First-principles data

compound	symmetry	system	method	remark	result
B$_4$ThTi	Cmmm	V$_\text{Ti}$[0] defect, 24-atom cell, from the pure elements	r2SCAN+SOC	doubtful: it includes the strain energy of another functional's geometry	ΔE$_f$ 4.02 eV
AlF$_4$K	I-4m2	(100) face, 18.3 Å film	r2SCAN+rVV10	-	E$_{vac}$ − E$_{CBM}$ 2.06 eV
Sn7Si	P-43m	Sb substituting for Si, 1 in 4	r2SCAN+D3(BJ)	-	near-Fermi-level density of states (DOS, window half-width ≈ 0.4 eV) 0.115 states/eV per atom
AgAu$_2$Sn	P-6m2	(11-20) face, 4.2 Å film	DFT (LDA)	-	average nearest-neighbor distance 2.670 Å; film thickness (nucleus to nucleus) 2.280 Å; minimum nearest-neighbour distance 2.650 Å